First-principles data

1. HfO₂:Sr (Pca2₁, 6.25% cation-site substitution, 3.12% of O sites vacant for charge balance), (001) film, 0% biaxial strain, Hf₃₀Sr₂O₆₂ SQS cell, homogeneous polarization switching via Pbcm with O crossing the cation planes: PBEsol (remark: not checked against measurements) ΔEsw (switching barrier) 145.1 meV per formula unit, energy of the switched state referenced to the as-built state, dopants staying on the same sites 0.0 meV per formula unit, switched charge density along c divided by two (Ps) 63.3 μC/cm2